Simulation summary

| crystal | space group | case | functional | remark | result |
|---|---|---|---|---|---|
| HfC | Fm-3m | Au migration by the vacancy mechanism, on Hf's site, paired with a vacancy of Hf | optB86b-vdW on r2SCAN geometries | not checked against measurements; an upper bound; a lower path may be missing; activation energies built on it missed their lab check | 3D migration barrier 4.67 eV; highest saddle-point energy for solute jumps, relative to the most stable solute–vacancy pair 4.64 eV |
| amorphous phase of In-Ga-Zn-O with 2:1:3 cation stoichiometry | - | Zn atom (neighbours O at 1.94, 1.97 and 2.03 Å; H at 1.67 Å; nearest metal Zn at 2.91 Å; 1.67 Å from the defect) at interstitial H (charge -1; as H on metal; nearest metals Zn at 1.7 Å, Ga at 1.8 Å, In at 2.6 Å, Ga at 3.0 Å and Zn at 3.0 Å) | HSE06 ΔSCF on r2SCAN geometries | not checked against measurements; a learned potential made the glass; usually not the lowest form at this charge; without the cell's charged background, about 0.2 eV higher per unit of positive charge | Zn 2p BE shift vs. mean Zn BE of the defect-free film -0.04 eV |
| a Si dangling bond (backed by three O) with added OH near the interface of SiO2 on Si(001) (model 2) | - | 2.6 Å into the amorphous SiO2 from interface 1 | HISS | one site in one model; its depth differs with its charge; the site was built around H, so may be tight; a lower structure may be missing; not checked against measurements | OH removal energy to a free OH radical with EF at the silicon valence-band maximum 5.98 eV |
| a single Ag adatom on Au(111) under 1.5% of biaxial tension | - | - | PBEsol | the same calculation in r2SCAN+rVV10 missed its lab check on metal adatoms | ΔE_ads from the free atom (negative = exothermic) -2.514 eV |
| As₂Se₃ glass | - | one NO molecule, solute at rest in its lowest-energy site in one amorphous cell, centred 2.9 Å from the nearest atom of the solute-free host, minimum solute–host separation r(N–Se) = 2.86 Å | r2SCAN+rVV10 | a learned potential made the glass; the search can miss sites where the gas takes an electron or reacts | harmonic vibrational frequency of the guest's highest mode with the glass atoms frozen 1820 1/cm; harmonic wavenumber ν̃ of the 2nd highest guest mode in a rigid glass matrix 200 1/cm; harmonic vibrational frequency of the guest's 3rd highest mode with the glass atoms frozen 110 1/cm; 4th highest harmonic normal-mode frequency of the gas species with the glass network fixed 100 1/cm; 5th highest harmonic normal-mode frequency of the gas species with the glass network fixed 80 1/cm; 6th highest harmonic normal-mode frequency of the gas species with the glass network fixed 60 1/cm |
| α-cristobalite SiO₂(101) terminated by 4.9 non-geminal single silanol groups per nm² | - | reaction O-H* + V(NEtMe)4 → O-V(NEtMe)3* + HNEtMe (first ligand exchange), 1.63 nm² surface cell | ωB97M-V//r2SCAN+rVV10 | r2SCAN+rVV10 missed its lab check on barriers; a barrierless path may exist; a higher saddle may lie on the way; other bonds change too; the saddle covers only a later part of the step | overall barrier height, largest energy difference between any state and a later, higher one, counting desorption 0.74 eV |
| amorphous phase of In-Ga-Zn-O with 1:1:4 cation stoichiometry | - | O atom (neighbours Ga at 1.94 Å (which has 4 O), Ga at 1.94 Å (4 O), Zn at 2.06 Å (4 O), In at 2.25 Å (5 O); 3.15 Å from the defect) at an O vacancy holding two H (charge 0; as two H on metals; the missing O was bonded to 2 In and 2 Zn; nearest metals In at 2.0 Å, Zn at 2.1 Å, Zn at 2.2 Å, In at 2.9 Å and Ga at 3.1 Å) | HSE06 on r2SCAN geometries | such values missed their lab check; a learned potential made the glass | ¹⁷O quadrupolar coupling constant C_Q -2.57 MHz; η (EFG) 0.52 |
| low-density a-InGaZnO₄ (ρ = 5.53 g/cm³) | - | O atom (of those within 4 Å) whose 1s level changes most at an O vacancy (charge 0) | HSE06 on r2SCAN geometries | such values missed their lab check; a learned potential made the glass; some sites may ionize in a larger cell; some sites include a lasting rearrangement of the glass | average absolute ¹⁷O quadrupole coupling constant C_Q for 32 sites 4.59 MHz; smallest magnitude of C_Q = e²qQ/h for ¹⁷O among 32 sites 2.16 MHz; ¹⁷O NMR quadrupolar coupling magnitude abs(C_Q), highest of 32 sites 6.45 MHz; 1σ variation over 32 sites in the unsigned ¹⁷O NMR quadrupolar coupling C_Q 1.00 MHz; mean magnitude of the ¹⁷O quadrupolar coupling constant C_Q over the 5 sites coordinated by 2 In and 1 Ga 5.06 MHz |
| wurtzite-type Al₀.₇₅Sc₀.₂₅N with zinc substituted on 8.33% and zirconium on 8.33% of the cation sites | - | fully relaxed, one Al₂₈Sc₁₂Zr₄Zn₄N₄₈ SQS, uniform switching through the layered hexagonal (P6_3/mmc) structure | r2SCAN | the same calculation in r2SCAN+rVV10 missed its lab check; real films switch at far lower fields | homogeneous-switching coercive field from the path's steepest slope, forward 12.8 MV/cm; backward intrinsic coercive field (maximum-slope estimate from the switching path) 12.2 MV/cm |
| a bilayer of PtSSe (S-Pt-Se from the bottom) in AbC AbC stacking | - | sites lettered from the bottom, anions in capitals | r2SCAN+rVV10 | - | interlayer distance between facing atomic planes 2.804 Å; interlayer shear phonon frequency with the layers treated as rigid 21.5 1/cm; interlayer breathing mode frequency in the rigid-layer approximation 23.2 1/cm |
| fluorosilicate glass (SiOF) with 7% F (modelled as Si36F8O68) | - | reaction Si-O + HBr → Si-Br + H-O of one molecule with one Si-O bond, at one 1.62 Å bond picked as typical, with the attacked Si bonded to 4 O, and the leaving O to 2 Si at an angle of 150° to the bond | rev-vdW-DF2 on r2SCAN+rVV10 geometries | barely checked against measurements; the glass is a bond-switching model; probably about 0.2 eV too low, to judge by coupled cluster on molecules | transition-state energy relative to the gas-phase molecule and pristine glass 1.57 eV; E_act with respect to the molecule's most favorable state next to the bond 1.65 eV |
| free-standing (111) slab of polar orthorhombic (Pca21) HfO₂ with 6 cation layers | - | polar axis c, with 1 × (OH⁻ added on the positive face and H⁺ added on the negative face), doped with 1 Al for Hf and 1 interstitial H per 45 Å² cell, dopants in the outermost cation layer at the polarization's positive face | one-shot HSE06 on r2SCAN+rVV10 orbitals and geometries | not checked against measurements | ΔE_sol(Al) (corundum + H₂O in, monoclinic HfO₂ out) -0.394 eV per Al |